Calculated properties

r2SCAN predicts that a (001)-oriented Hf2Pt3 surface (I4/mmm, No. 139) (Pt termination above Hf) has a surface energy σ of 2.15 J/m2.

r2SCAN predicts that a randomly substituted solid solution of Sr2.2Ba0.8V2O8 (R-3m, No. 166) (remark: The cell didn't keep the structure that is given, since the atoms of one kind of site moved 0.18 Å together, so its values are those of a distorted form) has a ΔEf of -3.12 eV/atom.

HSE06 predicts that Nb on Si's site in SiP2O7 (P63/m) has a (+/0) donor level above the valence band of 3.68 eV, a (+/0) donor level below the conduction band of 4.50 eV, a (0/-) acceptor level above the valence band of 5.47 eV and a (0/-) acceptor level below the conduction band of 2.72 eV.

r2SCAN gives an isolated P impurity in L12 GeNi3 (remark: it replaces Ge) a ΔH_sol at saturation of 0.75 eV and a solute-induced volume change of -2.9 Å³ per solute atom.

r2SCAN predicts that a neutral O vacancy (VO) in K2Ru(SO4)2·6H2O (P21/c, No. 14) (Wyckoff position 4e at (0.32, 0.57, 0.51), O-rich limit) has a formation enthalpy of 2.74 eV.

r²SCAN with HSE06 band edges predicts that Dy on Hg's site in HgCdO2 (C2/m) (in equilibrium with the phases into which the crystal would decompose) (remark: The perfect crystal gains by a distortion that a defect or a carrier set off in the larger supercell, so it is probably unstable at 0 K, and these numbers are for the undistorted form) has a formation energy in the +1 charge state with the Fermi level at the valence band maximum of 1.58 eV and a formation energy in the 0 charge state with the Fermi level at the valence band maximum of 3.44 eV.

HSE06 gives a (100)-oriented O3W surface (P212121, No. 19) (W termination above O, from the bulk band edges) a VBM depth below vacuum of 9.45 eV.

HSE06 gives Mg replacing Al (MgAl) in AlGaSb2 (P-4m2, No. 115) a (0/-) acceptor level above the valence band of 0.02 eV and a (0/-) acceptor level below the conduction band of 1.08 eV.

HSE06 predicts that a complex of Sc replacing Ga and Zn replacing Ga (ScGa–ZnGa) in wurtzite GaN has an association energy for (Sc_Ga–Zn_Ga) (q = 0) formed from Sc_Ga (q = 0) + Zn_Ga (q = 0) (positive if bound) of 0.03 eV and an association energy for (Sc_Ga–Zn_Ga) (q = -1) formed from Sc_Ga (q = 0) + Zn_Ga (q = -1) (positive if bound) of 0.03 eV.

r²SCAN+rVV10 predicts that a (010)-oriented CrO3 surface (Ama2, No. 40) (O termination above O) has a surface energy σ of 0.19 J/m2.

r2SCAN predicts that a (110)-oriented NbO4Zr surface (I41md, No. 109) (2 O termination above ZrNb) has a surface energy σ of 1.12 J/m2.

HSE06 gives a (102)-oriented BBa3PS7 surface (Pnma, No. 62) (2 S termination above Ba2S2, from the bulk band edges) an electron affinity χ of 2.17 eV.